We ran DFT-PBEsol on AlTi4N3 in P63/mmc, no. 194 and found that its density is 4.89 g/cc, its energy above the convex hull of competing phases is -22 meV per atom and its density of states at the Fermi level is 0.15 per eV per atom. Experiment gives AlTi4N3 (P63/mmc) a density of 4.7 g/cm³ (413 MAX phase).
We ran r2SCAN+rVV10 on Ge3Sb4Te3 in R3m and found that its density is 6.22 g/cc, its energy above the convex hull of competing phases is 43 meV per atom and its energy of cohesion is 3.11 eV per atom.